Simulation summary

## gallium mononitride, $\mathrm{Mn_{Ga}}$-$\mathrm{Ge_{Ga}}$ associate, net spin 3 μB at charge +2 and 4 μB at charge +1
HSE06 results
remark: the pair isn't bound at some charges; such values missed their lab check
emission width at 0 K (electron capture at charge +2): 0.49 eV

## MgO (space group Fm-3m), Zn on Mg's site, charge +1, spin 1/2, about D2h symmetry, nucleus: Mg with 6 O at 2.07 to 2.13 Å, 2.13 Å from the atom with the most spin, mean of 4 alike
PBEsol on HSE06 geometries results
remark: not a gapped ground state in this method; the sign means little, as η is near 1
quadrupole coupling eQVzz/h of ²⁵Mg: 0.75 MHz

## gallium monoarsenide (space group F$\bar{4}$3m), Ni in an interstitial site at the As core of the perfect 60° dislocation, Burgers vector 1/2⟨110⟩, line along ⟨110⟩, glide plane (111), core structure: glide set, with a 5/7 ring and a single period, one defect per 16.0 Å of line
dielectric-dependent r²SCAN hybrid on r²SCAN geometries results
remark: the same calculation in r2SCAN missed its lab check in Si
binding energy to the dislocation (positive if they attract, charge 0): 1.23 eV

## Al(dmap)(CH3)2 adsorbed on Al/Cu-terminated η2-CuAl(001) (axes b < c < a), dmap: 1-dimethylamino-2-propoxide
r²SCAN+rVV10//rev-vdW-DF2 results
remark: the same calculation in rev-vdW-DF2 missed its lab check on binding energies
harmonic free energy of adsorption at 10 Pa (200 °C): -0.62 eV
harmonic free energy of adsorption at 10 Pa (300 °C): -0.31 eV
harmonic free energy of adsorption at 10 Pa (400 °C): 0.00 eV